## SrNiF4 in Cmc21
HSE06 results
computed minimum direct band gap: 6.42 eV
computed energy gap including spin-orbit interaction: 6.36 eV

## ordered AlTe0.5Se0.5 in P-6m2, hexagonal
HSE06 results
computed minimum direct band gap: 1.96 eV
computed energy gap including spin-orbit interaction: 1.46 eV

## Ag2HgSnTe2Se2 in C2, monoclinic
HSE06 results
computed minimum direct band gap: 0.52 eV

## Be2Ge2As3P in C2, monoclinic
HSE06 results
computed minimum direct band gap: 1.68 eV
computed energy gap including spin-orbit interaction: 1.22 eV

## LaSb3Se6 in P21/m, monoclinic
HSE06 results
computed minimum direct band gap: 1.27 eV
theoretical density: 5.39 g cm⁻³
energy relative to competing phases: -3 meV/atom

## BaLaCuTe3 in Pnma, orthorhombic, no spin
r2SCAN results
computed minimum direct band gap: 0.84 eV

## La4Zn3O9 in Pnma, orthorhombic
HSE06 results
computed minimum direct band gap: 3.43 eV
computed energy gap including spin-orbit interaction: 3.43 eV

## chalcopyrite AgAlSe2 in I-42d
HSE06 results
computed minimum direct band gap: 2.35 eV
lab value: band gap 2.55 eV (chalcopyrite)